Calculated properties

Q: What does r²SCAN give for the O 1s core level of Ca2Nb2O7 (Fd-3m) (reference: IrO2, in space group 136)?
A: The core-electron binding energy (CEBE) measured from the VB top is 528.76 eV, the shift in binding energy is -1.24 eV, the initial-state contribution to the binding energy shift is -2.48 eV and the final-state screening contribution to the chemical shift is 1.24 eV.

Q: What does r²SCAN give for the Ba 3d XPS peak of palmierite-type Ba3V2O8 (reference: barium, in space group 229)?
A: The core-electron binding energy (CEBE) measured from the VB top is 777.81 eV, the shift in binding energy is -2.69 eV, the initial-state contribution to the binding energy shift is -4.72 eV and the final-state screening contribution to the chemical shift is 2.04 eV.

Task: estimate the HSE06 result for the Si 2p3/2 core level of 15R-SiC (R3m).
Answer: core-electron binding energy (CEBE) measured from the VB top 98.83 eV

Task: estimate the HSE06 result for the O 1s XPS peak of M2-phase VO2.
Answer: core-electron binding energy (CEBE) measured from the VB top 527.12 eV